Computed values

With r²SCAN, we obtain for S diffusion along the coincidence interface of Rh(111) with TiN(001) (matched at 16:11 surface cells, rotated by 4.3°, TiN strained by 2.4% and -0.8%) (remark: this method missed its lab check; an idealized interface) an E<sub>m</sub> of the S–vacancy complex on Rh sites, ∥ [-101] of 1.18 eV, an E<sub>m</sub> of the S–vacancy complex on Rh sites, ∥ [1-21] of 1.18 eV, a S interstitial(cy) migration barrier along [-101] of 1.40 eV and a S interstitial(cy) migration barrier along [1-21] of 1.40 eV.